Calculated properties

| crystal | case | theory | remark | xx component of the bulk stress tensor at equal strain (x along the 5.24 Å in-plane cell vector, positive for tension) [GPa] | bulk stress σ_yy at the same strain (y in-plane and perpendicular to the 5.24 Å cell edge, tension positive) [GPa] | absolute value of the bulk shear stress τ_xy at the film's strain (x along the 5.24 Å lattice vector, z along the film normal) [GPa] |
|---|---|---|---|---|---|---|
| unsupported (001) nanosheet comprising 6 cationic layers of t-ZrO₂ (P42/nmc) | indexed on a 3.6 × 3.6 × 5.2 Å cell, at +3% biaxial strain, bare, held to its symmetry | r2SCAN+rVV10 | not checked against measurements | 15.95 | 15.95 | 0.02 |